{"formula": "ordered PbGe3.5Si1.5", "sg": "P3m1, no. 156", "xc": "PET-OMat-S (machine-learned potential)", "lowest optical phonon frequency at Γ (imaginary shown as negative) [cm^-1]": 24.67}
{"formula": "PbSnSr2Si", "sg": "Pm, no. 6", "xc": "r2SCAN", "lowest optical phonon frequency at Γ (imaginary shown as negative) [cm^-1]": 52.64}
{"formula": "ordered Sn0.25Si0.125Ge0.625", "sg": "Cm, no. 8", "case": "biaxially strained by +1% in the (001) plane", "xc": "GFN1-xTB (tight binding)", "lowest optical phonon frequency at Γ (imaginary shown as negative) [cm^-1]": 35.77}
{"formula": "Cr3N2", "sg": "R-3m, no. 166", "xc": "HSE06", "lowest optical phonon frequency at Γ (imaginary shown as negative) [cm^-1]": 152.9}
{"formula": "TiHg2Se2S2", "sg": "Fmm2, no. 42", "xc": "PBEsol", "lowest optical phonon frequency at Γ (imaginary shown as negative) [cm^-1]": 22.13}
{"formula": "In2Sr2O2Te3", "sg": "C2/m, no. 12", "xc": "PBEsol", "lowest optical phonon frequency at Γ (imaginary shown as negative) [cm^-1]": 34.08}
{"formula": "ordered Cu2Sn0.5Si0.5S3", "sg": "Cm, no. 8", "case": "biaxially strained by -2.4% in the (001) plane", "xc": "HSE06", "lowest optical phonon frequency at Γ (imaginary shown as negative) [cm^-1]": 63.80}
{"formula": "RuAl2", "sg": "I4/mmm", "case": "+2.25% uniaxial strain along [001], other dimensions held", "xc": "PET-OMAD-S (machine-learned potential)", "lowest optical phonon frequency at Γ (imaginary shown as negative) [cm^-1]": 220.1}
{"formula": "cubic trivanadium silicide", "case": "-3% uniaxial deformation along [110], cell otherwise fixed", "xc": "PET-MAD-S 1.6 (machine-learned potential)", "lowest optical phonon frequency at Γ (imaginary shown as negative) [cm^-1]": 178.5}
{"formula": "H2As2ZrO6", "sg": "P-3m1, no. 164", "xc": "HSE06+D3", "lowest optical phonon frequency at Γ (imaginary shown as negative) [cm^-1]": -78.81}
{"formula": "TaNb3AsN3", "sg": "Pmm2", "xc": "r2SCAN", "lowest optical phonon frequency at Γ (imaginary shown as negative) [cm^-1]": 63.81}
{"formula": "ZnAuZrMg", "sg": "F-43m, no. 216", "case": "same cell size and shape as MgZrAuAg", "xc": "PBEsol+SOC", "lowest optical phonon frequency at Γ (imaginary shown as negative) [cm^-1]": 94.03}